Within LDA (VWN), ZnSnSeTe [Amm2] is found to have a density of states within about 0.2 eV of the Fermi energy of 0.421 states/eV per atom and an avg. Fermi velocity vF of 6.447 10⁵ m/s.
Within PBEsol, orthorhombic Cu3ClI2 [Imm2] (remark: doubtful) is found to have an average high-frequency dielectric constant of 6.449 and a long-wavelength index of refraction (isotropic average) of 2.539.
Hf5C4O [R-3m] was studied in PBEsol, where its single-crystal elastic constant C33 equals 428.8 GPa, its single-crystal elastic constant C44 equals 160.4 GPa, its Poisson's ratio νH in the Hill approximation equals 0.217, its longitudinal sound velocity vl (polycrystalline) equals 5.911 km s⁻¹, its transverse elastic wave velocity in the polycrystal equals 3.555 km s⁻¹ and its Debye temperature ΘD from the average sound velocity equals 509.0 K.
tetragonal Nb2TiSi2 [P4/mbm] (-2.25% biaxial strain in the (001) plane) was studied in HSE06, where its density of states within about 0.2 eV of the Fermi energy equals 0.187 states/eV per atom.
orthorhombic VMg2PN4 [Fmm2] was studied in HSE06, where its net spin moment equals 0.0 Bohr magnetons per atom.
SrAu2GeS2Se2 [P1] was studied in HSE12s (remark: doubtful: the cells may differ in a second way, such as a distortion that only some of them made, so their differences needn't come from the stated change), where its computed electronic band gap equals 2.4 eV.
Within HSE06, monoclinic CuPt3Co3 [Cm] (+6.75% shear strain between [001] and [010]) (remark: doubtful: the run may have ended in a false, metastable or unconverged electronic or spin state) is found to have a density of states within about 0.2 eV of the Fermi energy of 0.263 states/eV per atom, a spin polarisation near the Fermi level of -9.32 % and a largest atomic spin magnetic moment of 2.250 Bohr magnetons.
cubic In4Pt4Co4Zr3Hf [P-43m] (spins parallel) was studied in PBEsol, where its mean atomic volume equals 16 Å3/atom.
trigonal Zn2BaP2 [P-3m1] was studied in PET-OMAD-S (machine-learned potential), where its single-crystal elastic constant C44 equals 35.74 GPa, its Poisson's ratio νH in the Hill approximation equals 0.237, its longitudinal sound velocity vl (polycrystalline) equals 4.752 km s⁻¹, its transverse elastic wave velocity in the polycrystal equals 2.791 km s⁻¹ and its Debye temperature ΘD from the average sound velocity equals 331.6 K.
Within PBEsol, rhombohedral CoNb2W [R-3m] is found to have a computed electronic band gap of 0.0 eV.
Within LDA, K2NiF4-type Ca2SiO4 [I4/mmm] is found to have a hole effective mass mh* harmonically averaged over directions of 1.095 m0.
In2Ga2SSe5 [P-3m1] was studied in rev-vdW-DF2 (remark: doubtful: the average over energy may be far from the value at the Fermi level itself, and can even change the other way), where its density of states within about 0.2 eV of the Fermi energy equals 0.401 states/eV per atom.